First-principles data

crystal  case  functional  remark  common logarithm of the fraction of sites occupied by the intact molecule at equilibrium at 250 °C, disregarding reactions
amorphous HfO2 surface with an OH density of 6.7 nm⁻²  methanesulfonic acid adsorbed, 1.19 nm² cell, gas at 10 Pa  transition-state theory on optB88-vdW//r²SCAN+rVV10  not checked against measurements; one patch of a glass that a learned potential made  -2.5
bare Ru(0001)  tricarbonyl(1,3-cyclohexadiene)ruthenium adsorbed on a full inhibitor layer of 3-hexyne (bound by hexyne → C6H9* + ½ H2; 3.2 per nm²), 1.57 nm² cell, gas at 10 Pa  transition-state theory on r²SCAN+rVV10  not checked against measurements; with estimated vibrations  -9.9
amorphous SiO2 surface with 4.1 F atoms per nm²  MoCl5 adsorbed, 1.45 nm² cell, gas at 10 Pa  transition-state theory on rev-vdW-DF2//r²SCAN+rVV10  not checked against measurements; one patch of a glass that a learned potential made; the slab has a lower form  -9.1
bare W(110) surface  Mo(CO)6 adsorbed on a full inhibitor layer of 1-hexyne (bound by BuCCH → C6H9* + ½ H2; 5.4 per nm²), less one molecule per cell,, 1.48 nm² cell, gas at 10 Pa  transition-state theory on r²SCAN+rVV10  not checked against measurements; its electronic state is in doubt; with estimated vibrations  -8.7